formula  space group  functional  result
Al3 Cu1 Ge2 Sc1 Y2  Amm2, #38  r2SCAN  magnitude of CQ(Ge) 42.4 MHz; highest nuclear quadrupole resonance frequency of germanium 7.03 MHz
CaMg5Pd2  Immm  r2SCAN  principal EFG component Vzz at the Ca site 3.00 ×10²¹ V/m²; Ca-site field-gradient asymmetry parameter 0.07; magnitude of CQ(Ca) 2.96 MHz; highest nuclear quadrupole resonance frequency of calcium 0.634 MHz; principal EFG component Vzz at the Pd site -1.80 ×10²¹ V/m²; Pd-site field-gradient asymmetry parameter 0.36
Ga3 Pd2 Sr2  C2/m, #12  r2SCAN  bare intraband plasma frequency ħω_p 3.98 eV; lowest bare plasma energy over all polarisations 3.24 eV; ħω of the lowest plasmon 11.98 eV; plasmonic FOM (−Re ε/Im ε) at 633 nm 0.27; absorptance averaged over the solar spectrum in the opaque limit 42 %; visible transmittance T_vis at a film thickness of 10 nm 34 %
Yb(BH4)2  Fddd  r2SCAN  effective mass of electrons along the crystallographic b axis 0.38 m_e; effective mass of electrons along the crystallographic a axis 0.46 m_e; c-axis electron effective mass 0.93 m_e